Computed values

compound  space group  system  method  result  experiment
monoclinic In2S3  Cm  -  mTASK  calculated band-gap energy 2.40 eV  In2S3 (β, I41/amd): band gap = 2.0 eV
CaMgNi2In4  Amm2  (010) surface, 10.5 Å film  HSE06 hybrid DFT  E_vac − E_F 3.91 eV  -
monoclinic Zn2HfO4  C2/m  N_O center (3-fold site), substituted fraction x = 1/20  DFT (PBEsol)  calculated electronic gap between occupied and empty levels 0.717 eV  -
tetragonal Li2LaAlO4  I-42m  Cd_Li center, substituted fraction x = 1/8  SevenNet-l3i5 (machine-learned potential)  energy of substitution 4.08 eV  -